First-principles data

tetragonal MoSi₂, (001) face, 3.9 Å thin film by DFT (LDA) (remark: doubtful: it includes the strain energy of another functional's geometry) => surface energy γ 2.6 J m⁻²
PtInSn (Pmmn, #59), (010) face, 6.8 Å thin film by MACE-MPA-0 (machine-learned potential) => surface energy γ 0.7 J m⁻²
Ag₂In₃ (P3̄m1, #164), (101̄0) face, 8.3 Å thin film by PET-OMat-S (machine-learned potential) => surface energy γ 0.5 J m⁻²
ordered Mg₀.₇₅Hg₀.₂₅S₀.₂₅Te₀.₇₅ (P3m1, #156), (112̄0) face, 4.5 Å thin film by PET-MAD-S 1.6 (machine-learned potential) => surface energy γ 0.3 J m⁻²